Computed values

1. La3Cu3Sb4 in I-43d: r2SCAN meta-GGA F_vib including zero-point energy at 50 K 21 meV/atom, F_vib including zero-point energy at 100 K 16 meV/atom, F_vib including zero-point energy at 200 K -9 meV/atom, F_vib including zero-point energy at 298 K -46 meV/atom, F_vib including zero-point energy at 600 K -203 meV/atom, F_vib including zero-point energy at 1000 K -471 meV/atom